{"formula": "θ-CuAl2", "sg": "I4/mcm", "xc": "optB88-vdW//rev-vdW-DF2", "harmonic formation enthalpy at 298 K [eV/atom]": -0.168}
{"formula": "Cu4 O3", "sg": "Fddd, No. 70", "xc": "RPBE//rev-vdW-DF2", "remark": "not checked against measurements; open d shells are described poorly without a U", "ΔfH at T = 298 K, harmonic, referenced to Cu(s) + O2(g) at p(O2) = 1 bar [eV/atom]": -0.391}
{"formula": "tungsten dichloride dioxide (WO2Cl2)", "sg": "Pmc2_1, No. 26", "xc": "optB88-vdW//rev-vdW-DF2", "remark": "not checked against measurements; has imaginary modes", "enthalpy of formation at 298 K, harmonic phonons, from solid W with O2 gas at 1 bar and Cl2 gas at 1 bar [eV/atom]": -1.805}
{"formula": "Cl7 Nb3", "sg": "Cmce, No. 64", "xc": "r2SCAN+rVV10//rev-vdW-DF2", "remark": "not checked against measurements", "ΔfH at T = 298 K, harmonic, referenced to Nb(s) + Cl2(g) at p(Cl2) = 1 bar [eV/atom]": -1.588}
{"formula": "β-TiCl3", "sg": "P63/mcm", "xc": "RPBE//rev-vdW-DF2", "remark": "not checked against measurements; has imaginary modes; open d shells are described poorly without a U", "ΔfH at T = 298 K, harmonic, referenced to Ti(s) + Cl2(g) at p(Cl2) = 1 bar [eV/atom]": -1.529}
{"formula": "CdCl2-type nickel iodide", "xc": "RPBE//rev-vdW-DF2", "remark": "not checked against measurements; open d shells are described poorly without a U", "ΔfH at T = 298 K, harmonic, referenced to Ni(s) + I2(g) at p(I2) = 1 bar [eV/atom]": -0.108}
{"formula": "tugarinovite (molybdenum dioxide)", "xc": "rev-vdW-DF2", "remark": "not checked against measurements", "ΔfH at T = 298 K, harmonic, referenced to Mo(s) + O2(g) at p(O2) = 1 bar [eV/atom]": -2.079}
{"formula": "CdI2-type cobalt(II) bromide", "xc": "rev-vdW-DF2", "remark": "not checked against measurements; open d shells are described poorly without a U", "ΔfH at T = 298 K, harmonic, referenced to Co(s) + Br2(g) at p(Br2) = 1 bar [eV/atom]": -0.480}
{"formula": "triniobium octabromide (Nb3Br8)", "sg": "R-3m, No. 166", "xc": "rev-vdW-DF2", "remark": "not checked against measurements; open d shells are described poorly without a U", "ΔfH at T = 298 K, harmonic, referenced to Nb(s) + Br2(g) at p(Br2) = 1 bar [eV/atom]": -1.175}
{"formula": "Nb2B3", "sg": "Cmcm", "xc": "RPBE//rev-vdW-DF2", "remark": "not checked against measurements", "harmonic formation enthalpy at 298 K [eV/atom]": -0.783}
{"formula": "transjordanite (dinickel phosphide)", "xc": "rev-vdW-DF2", "remark": "not checked against measurements", "ΔHf(298 K) from Ni(s) and P(s, black), harmonic approximation [eV/atom]": -0.479}
{"formula": "Pt7 Zn12", "sg": "Pbam, No. 55", "xc": "rev-vdW-DF2", "remark": "not checked against measurements", "harmonic formation enthalpy at 298 K [eV/atom]": -0.475}